PBEsol run on BaO3Sn2 (C2/c) finished: enthalpy of formation = -1.87 eV per atom
vdW-DF run on Nb3V3Pt2 (R32), (10-10) surface, 8.1 Å film finished: workfunction = 3.65 eV
PBEsol run on Cr2Mo3N5 (P-6m2), neutral N-site vacancy (VN) (next to 6 Cr), 40-atom supercell, referenced to the pure elements finished: defect formation energy = 1.03 eV
HSE06 run on Co3Ti4W(110) surface (P4/mmm), 8.5-Å-thick slab (remark: doubtful: it includes the strain energy of another functional's geometry) finished: specific surface energy = 2.19 J m-2